{"compound": "tetragonal Ba1 Bi1 F1 Mg1", "space_group": "P4/nmm, no. 129", "system": "substitutional S impurity at the F site, 1 in 8", "method": "r2SCAN+D3(BJ)", "substitution energy [eV]": 4.30}
{"compound": "half-Heusler TiPtGe", "space_group": "F-43m", "system": "Gd substituting for Ti, 1 in 8", "method": "DFT (PBEsol)", "substitution energy [eV]": 0.60}
{"compound": "monoclinic Ba1 Se3 Si1", "space_group": "C2/m, no. 12", "system": "substitutional In impurity at the Si site, 1 in 8", "method": "HSE06 hybrid DFT", "remark": "doubtful: it includes the strain energy of another functional's geometry", "substitution energy [eV]": 1.78}
{"compound": "Si2GeSn", "space_group": "P2/m", "system": "In substituting for Si (next to 1 Ge and 3 Si), 1 in 16", "method": "r2SCAN meta-GGA", "substitution energy [eV]": -0.25}
{"compound": "tetragonal C2 Hf1 N2 Ti3", "space_group": "P4mm, no. 99", "system": "substitutional Mn impurity at the Ti site (site 1 of 3), 1 in 12", "method": "SevenNet-0 (machine-learned potential)", "substitution energy [eV]": 3.17}
{"compound": "trigonal Mo5 Nb1 P7 Ta1", "space_group": "P3m1, no. 156", "system": "substitutional Cl impurity at the P site (site 2 of 7), 1 in 21", "method": "PET-OMAD-S (machine-learned potential)", "substitution energy [eV]": 2.18}
{"compound": "hexagonal Ge5 Sn1", "space_group": "P63mc, no. 186", "system": "substitutional P impurity at the Ge site (site 4 of 5), 1 in 40", "method": "r2SCAN meta-GGA", "remark": "doubtful", "substitution energy [eV]": 0.52}
{"compound": "hexagonal Cu1 S7 Si1 Y3", "space_group": "P63, no. 173", "system": "substitutional Sb impurity at the S site (site 2 of 3), 1 in 14", "method": "HSE06 hybrid DFT", "substitution energy [eV]": 3.82}
{"compound": "cubic Ba2 Ga1 Sn6", "space_group": "Fm-3m, no. 225", "system": "substitutional Al impurity at the Ga site, 1 in 4", "method": "vdW-DF-cx", "remark": "doubtful: it includes the strain energy of another functional's geometry", "substitution energy [eV]": 0.10}
{"compound": "HgZnSn2Sb4", "space_group": "I-4", "system": "Al substituting for Sn (site 2 of 2), 1 in 8", "method": "DFT (PBEsol)", "substitution energy [eV]": -0.12}
{"compound": "Sr3Mg2In9", "space_group": "C2/m", "system": "Ag substituting for In (8-fold site), 1 in 18", "method": "HSE06 hybrid DFT", "substitution energy [eV]": -0.14}
{"compound": "hexagonal Nb5 Si4", "space_group": "P63/mcm, no. 193", "system": "substitutional As impurity at the Si site (8-fold site), 1 in 16", "method": "SG4", "substitution energy [eV]": 0.65}
{"compound": "monoclinic As1 Ga3 In3 N5", "space_group": "Cm, no. 8", "system": "substitutional S impurity at the N site (site 4 of 5), 1 in 15", "method": "r2SCAN meta-GGA", "substitution energy [eV]": -1.25}
{"compound": "VWMoMn", "space_group": "F-43m", "system": "Sb substituting for V, 1 in 8", "method": "r2SCAN meta-GGA", "remark": "doubtful: the cells may be in different spin or electronic states, so their differences needn't come from the stated change", "substitution energy [eV]": -0.11}
{"compound": "Ge1 O6 Pd2", "system": "substitutional As impurity at the O site (next to 2 Ge and 1 Pd) in a sheet, 1 in 30", "method": "HSE06 hybrid DFT", "substitution energy [eV]": 3.42}
{"compound": "trigonal Ge2 Pd6 Sb1", "space_group": "P31m, no. 157", "system": "substitutional Pb impurity at the Sb site, 1 in 6", "method": "BEEF-vdW", "remark": "doubtful: it includes the strain energy of another functional's geometry", "substitution energy [eV]": 0.80}